Simulation summary

oxygen vacancy (V_O) in amorphous indium tin zinc oxide with In:Sn:Zn = 3:1:2, Fermi level at the conduction band minimum, against ½O2 by DD-PBE0 (remark: a learned potential made the glass; not checked against measurements; some of its traps are shallow in r2SCAN, and may ionise in a larger cell; at some sites another trap is over 1 eV lower) => standard deviation over sites of the formation energy (charge 0) 0.39 eV
F-doped amorphous Ga-Zn-O (one F_O, Ga:Zn = 1:5), Fermi level at the conduction band minimum, against ½F2 and ½O2 by HSE06 (remark: a learned potential made the glass; not checked against measurements) => standard deviation over sites of the formation energy (charge +1) 0.35 eV
H_O in a-SnZnO (Sn:Zn = 1:1), Fermi level at the conduction band minimum, against ½O2 and ½H2 by r2SCAN (remark: a learned potential made the glass; not checked against measurements; some of its traps are shallow in r2SCAN, and may ionise in a larger cell) => standard deviation over sites of the formation energy (charge -1) 0.48 eV
an O vacancy in amorphous In2O3 (in cells of 150 atoms), Fermi level at the conduction band minimum, against ½O2 by HISS (remark: a learned potential made the glass; not checked against measurements) => standard deviation over sites of the formation energy (charge +2) 0.51 eV
O interstitial in amorphous In-Zn-O (In:Zn = 2:1), Fermi level at the conduction band minimum, against ½O2 by r2SCAN (remark: a learned potential made the glass; not checked against measurements, and a related check on crystals missed) => standard deviation over sites of the formation energy (charge -2) 0.28 eV
H_O in a-InWO (In:W = 14:1), Fermi level at the conduction band minimum, against ½O2 and ½H2 by DD-PBE0 (remark: a learned potential made the glass; not checked against measurements; single trapped electrons weren't searched, and may be lower in hybrids; some of its traps are shallow in r2SCAN, and may ionise in a larger cell; at some sites another trap is over 1 eV lower) => standard deviation over sites of the formation energy (charge -1) 0.65 eV
vacant O site in amorphous In–Zn oxide (In:Zn = 5:1), Fermi level at the conduction band minimum, against ½O2 by DD-PBE0 (remark: a learned potential made the glass; not checked against measurements) => standard deviation over sites of the formation energy (charge +2) 0.60 eV
interstitial H in amorphous In-Sn-Zn oxide (In:Sn:Zn = 4:1:1), Fermi level at the conduction band minimum, against ½H2 by r2SCAN (remark: a learned potential made the glass; not checked against measurements; some of its traps are shallow in r2SCAN, and may ionise in a larger cell) => standard deviation over sites of the formation energy (charge -1) 0.53 eV